Y5BSe4 (space group I4/m) by MACE-MPA-0 (machine-learned potential) => softest optical mode frequency at q = 0 (negative if unstable) 65.67 cm⁻¹
tetragonal Nb2Co3Al (space group #123) by DFT-r2SCAN => formation energy -0.17 eV/atom